DFT results

orthorhombic Sn4FeY2 [Amm2, No. 38] was studied in r²SCAN, where its shear modulus G equals 28.3 GPa, its Young modulus equals 74.3 GPa, its Poisson coefficient equals 0.31, its density equals 6.87 g/cm³, its bulk modulus B equals 66.7 GPa and its universal elastic anisotropy index equals 0.51.
orthorhombic GaCuPd3 [Cmcm, No. 63] was studied in r²SCAN, where its shear modulus G equals 52.0 GPa, its Young modulus equals 142 GPa, its Poisson coefficient equals 0.36, its density equals 10.8 g/cm³, its bulk modulus B equals 174 GPa and its universal elastic anisotropy index equals 2.5.
Nb6W [R-3] was studied in r²SCAN, where its shear modulus G equals 28.6 GPa, its Young modulus equals 81.7 GPa, its Poisson coefficient equals 0.43, its density equals 9.97 g/cm³, its bulk modulus B equals 190 GPa and its universal elastic anisotropy index equals 2.7.
Within r²SCAN, tetragonal ordered YIn0.5Al0.5 [P4/mmm, No. 123] is found to have a shear modulus G of 29.4 GPa, a Young modulus of 76.4 GPa, a Poisson coefficient of 0.30, a density of 5.32 g/cm³, a bulk modulus B of 63.7 GPa and a universal elastic anisotropy index of 4.6.
Within r²SCAN, monoclinic Sn2ZrCu2S5 [C2/m, No. 12] is found to have a shear modulus G of 27.5 GPa, a Young modulus of 67.7 GPa, a Poisson coefficient of 0.23, a density of 4.97 g/cm³, a bulk modulus B of 38.9 GPa and a universal elastic anisotropy index of 1.3.
Within r²SCAN+U, Ni(BF4)F [C2/c] is found to have a shear modulus G of 23.0 GPa, a Young modulus of 57.4 GPa, a Poisson coefficient of 0.25, a density of 3.37 g/cm³, a bulk modulus B of 30.9 GPa and a universal elastic anisotropy index of 3.0.
Sr2ScMoO6 [P21/c] was studied in r²SCAN+U, where its shear modulus G equals 80.8 GPa, its Young modulus equals 208 GPa, its Poisson coefficient equals 0.28, its density equals 5.30 g/cm³, its bulk modulus B equals 160 GPa and its universal elastic anisotropy index equals 0.10.
Within r²SCAN, MgH2Se2O8 [P21/c] is found to have a shear modulus G of 22.9 GPa, a Young modulus of 56.1 GPa, a Poisson coefficient of 0.23, a density of 3.24 g/cm³, a bulk modulus B of 29.6 GPa and a universal elastic anisotropy index of 0.83.
rhombohedral Au2PtPd2 [R-3m, No. 166] was studied in r²SCAN, where its shear modulus G equals 43.0 GPa, its Young modulus equals 120 GPa, its Poisson coefficient equals 0.39, its density equals 16.6 g/cm³, its bulk modulus B equals 183 GPa and its universal elastic anisotropy index equals 0.88.
rhombohedral Pb8InRb5 [R-3m, No. 166] was studied in r²SCAN, where its shear modulus G equals 7.0 GPa, its Young modulus equals 18.2 GPa, its Poisson coefficient equals 0.29, its density equals 6.48 g/cm³, its bulk modulus B equals 14.7 GPa and its universal elastic anisotropy index equals 1.5.
Within r²SCAN, tetragonal Al2PtV [P4/mmm, No. 123] is found to have a shear modulus G of 80.1 GPa, a Young modulus of 206 GPa, a Poisson coefficient of 0.29, a density of 8.61 g/cm³, a bulk modulus B of 158 GPa and a universal elastic anisotropy index of 1.9.
Within r²SCAN, LaPd4Pt [Cmmm] is found to have a shear modulus G of 53.5 GPa, a Young modulus of 143 GPa, a Poisson coefficient of 0.34, a density of 11.4 g/cm³, a bulk modulus B of 150 GPa and a universal elastic anisotropy index of 0.14.
orthorhombic FeCsCl4 [Pnma, No. 62] was studied in r²SCAN+U+rVV10, where its shear modulus G equals 3.8 GPa, its Young modulus equals 10.2 GPa, its Poisson coefficient equals 0.36, its density equals 2.90 g/cm³, its bulk modulus B equals 12.5 GPa and its universal elastic anisotropy index equals 3.1. In experiments on it, the density is 2.74 g/cm³ (BaSO4 type, single crystal).
monoclinic TaHf2Ca3N6 [C2/m, No. 12] was studied in r²SCAN, where its shear modulus G equals 148 GPa, its Young modulus equals 353 GPa, its Poisson coefficient equals 0.19, its density equals 8.14 g/cm³, its bulk modulus B equals 192 GPa and its universal elastic anisotropy index equals 0.05.
orthorhombic In4Rh2Zr5 [Pbam, No. 55] was studied in r²SCAN, where its shear modulus G equals 59.5 GPa, its Young modulus equals 153 GPa, its Poisson coefficient equals 0.29, its density equals 8.23 g/cm³, its bulk modulus B equals 118 GPa and its universal elastic anisotropy index equals 0.14.
Within r²SCAN, monoclinic ZnSc3O [C2/m, No. 12] is found to have a shear modulus G of 52.4 GPa, a Young modulus of 130 GPa, a Poisson coefficient of 0.24, a density of 4.04 g/cm³, a bulk modulus B of 82.4 GPa and a universal elastic anisotropy index of 0.52.
orthorhombic Ga5IrSc6 [Cmmm, No. 65] was studied in r²SCAN, where its shear modulus G equals 41.6 GPa, its Young modulus equals 109 GPa, its Poisson coefficient equals 0.31, its density equals 6.15 g/cm³, its bulk modulus B equals 94.7 GPa and its universal elastic anisotropy index equals 2.6.
Y5AgAu4 [P4/mmm] was studied in r²SCAN, where its shear modulus G equals 33.6 GPa, its Young modulus equals 89.6 GPa, its Poisson coefficient equals 0.33, its density equals 9.59 g/cm³, its bulk modulus B equals 89.4 GPa and its universal elastic anisotropy index equals 0.01.
rhombohedral GaSc2N [R-3m, No. 166] was studied in r²SCAN, where its shear modulus G equals 77.3 GPa, its Young modulus equals 190 GPa, its Poisson coefficient equals 0.23, its density equals 4.61 g/cm³, its bulk modulus B equals 117 GPa and its universal elastic anisotropy index equals 0.53.
Within r²SCAN, tetragonal Al4MgSc5 [P4/mmm, No. 123] is found to have a shear modulus G of 43.9 GPa, a Young modulus of 110 GPa, a Poisson coefficient of 0.25, a density of 2.98 g/cm³, a bulk modulus B of 74.0 GPa and a universal elastic anisotropy index of 5.2.
Within r²SCAN+rVV10, tetragonal Au2BaP [I-4m2, No. 119] is found to have a shear modulus G of 32.2 GPa, a Young modulus of 84.6 GPa, a Poisson coefficient of 0.31, a density of 9.63 g/cm³, a bulk modulus B of 75.8 GPa and a universal elastic anisotropy index of 0.97.
Within r²SCAN+rVV10, trigonal TaURbS6 [P312, No. 149] is found to have a shear modulus G of 9.1 GPa, a Young modulus of 24.1 GPa, a Poisson coefficient of 0.33, a density of 4.37 g/cm³, a bulk modulus B of 15.9 GPa and a universal elastic anisotropy index of 4.1.
Within r²SCAN, triclinic Nb2TaTi4 [P-1, No. 2] is found to have a shear modulus G of 39.7 GPa, a Young modulus of 109 GPa, a Poisson coefficient of 0.37, a density of 7.54 g/cm³, a bulk modulus B of 137 GPa and a universal elastic anisotropy index of 0.48.
Within r²SCAN, rhombohedral Cu3PtSc4 [R-3m, No. 166] is found to have a shear modulus G of 44.2 GPa, a Young modulus of 117 GPa, a Poisson coefficient of 0.32, a density of 6.86 g/cm³, a bulk modulus B of 108 GPa and a universal elastic anisotropy index of 0.16.